We ran LDA on CaNi2P2 (space group I4/mmm) and found that its density of states N(E) averaged over approximately E$_{F}$ ± 0.2 eV is 0.425 states/eV per atom.